compound & space group & system & theory & remark & result \\
\hline
MnPt5 & Cmmm & -2% biaxial strain in the (010) plane & DFT (PBEsol) & - & average volume per atom 14 Å^3/atom \\
Zr4C2SbP & #187 & - & HSE06 hybrid DFT & - & lowest optical phonon frequency at Γ (imaginary shown as negative) 85.75 1/cm \\
Ga2AlSbTe3 & #8 & with the lattice vectors of Ga2AlAsTe3 & PBEsol0 & - & calculated minimum direct band gap 1.531 eV \\
In2Te & #166 & P = 4 GPa & r2SCAN meta-GGA & - & average volume per atom 28 Å^3/atom \\
Mn3Ni & #221 & - & DFT (PBEsol) & doubtful & bulk modulus B 298 GPa \\
ferroelectric LiNbO3 & R3c & +3.6% shear strain between [0001] and [1-100] & MACE-MPA-0 (machine-learned potential) & - & E(ε) − E(0) 1.539 meV per atom; stress in shear 1.247 GPa \\
MnPd2In & #225 & - & PET-OMat-S (machine-learned potential) & - & lowest optical phonon frequency at Γ (imaginary shown as negative) 103.3 1/cm \\
ZrCuSiP & #129 & - & DFT (PBEsol) & - & phonon-limited in-plane resistivity ρ_ab at 300 K 12.41 μΩ·cm; phonon-limited resistivity along the c axis at 300 K 31.07 μΩ·cm; λ 0.146; mean free path l_e of conduction electrons at 300 K 21.59 nm \\